Calculated properties

We ran r2SCAN+rVV10 on Sb(0001) on a NaCl(110) substrate (remark: this method failed a lab check: a work of adhesion's change between two substrates) and found that its work of separation W$_{sep}$ is 0.260 J/m^2, its work of adhesion (limited to the metal's work of cohesion) is 0.259 J/m^2 and its contact angle is 97.8 degrees.